Computed values

Crystal, Symmetry, Case, Method, Remark, Formation energy E_f [eV]
Mg6AuBi2, P-62m, "neutral Au-on-Bi antisite, 27-atom cell, from the pure elements", DFT (PBEsol), -, -0.26
Ti3Ta2NbRu6, P4mm, "neutral Ta vacancy (next to 8 Ru, 4 Ta and 2 Ti), 24-atom cell, from the pure elements", SevenNet-0 (machine-learned potential), -, 1.94
Ti₁₀CuSb₅, C2, "neutral missing antimony atom (next to 10 Ti), 32-atom cell, from the pure elements", r²SCAN+SOC, doubtful: it includes the strain energy of another functional's geometry, 4.11
Ba₂Ag₄Sn₃Bi, P4̄m2, "neutral barium antisite on the silver site (site 2 of 3), 30-atom cell, from the pure elements", r²SCAN+SOC, doubtful: it includes the strain energy of another functional's geometry, 0.90
Hf₂IrAl₈, P4/mmm, "neutral aluminum antisite on the hafnium site, 33-atom cell, from the pure elements", N12, doubtful: it includes the strain energy of another functional's geometry, 2.04
FePtPd3Ni3, P-4m2, "neutral Ni-on-Pt antisite, 32-atom cell, from the pure elements", MACE-MPA-0 (machine-learned potential), -, 0.32
Al2PAs, C2, "neutral P vacancy (site 1 of 3), 36-atom cell, from the pure elements", PET-OMat-S (machine-learned potential), -, 3.89
La₂Rh₄AgAs₃, P4̄m2, "neutral missing rhodium atom (site 2 of 3), 30-atom cell, from the pure elements", MACE-MPA-0 (machine-learned potential), -, 1.40